Ga2NP, slab model of the (110) surface, thickness: approx. 9 Å, indexing: ordered cell
functional: hybrid DFT (HSE06)
calculated band gap: 2.3 eV

CaFAt (P4/nmm)
functional: HSE06+D3
calculated band gap: 3.9 eV

Hf2MoPtSi2 (Pmn21), (010) surface, 13.4 Å film
functional: r2SCAN+rVV10
calculated band gap: 0.0 eV

Al2S3 (100) surface (C2/m), 7.4-Å-thick slab
functional: LAK
calculated band gap: 2.4 eV
experiment: bulk Al2S3 (α, P61): band gap 4.1 eV (300 K)

B2NP (P-4m2), (100) surface, 7.2 Å film
functional: hybrid DFT (HSE06)
calculated band gap: 0.9 eV

alpha′-Ga2S3 (Cc)
functional: hybrid DFT (HSE06)
calculated band gap: 3.0 eV
experiment: optical gap 3.44 eV (α, monoclinic)

LaPtGa3 (100) surface (I4mm), 6.5-Å-thick slab
functional: hybrid DFT (HSE06)
calculated band gap: 0.0 eV

Ca2Cu2CoO2S2 (I4/mmm)
functional: DFT-PBEsol
calculated band gap: 0.0 eV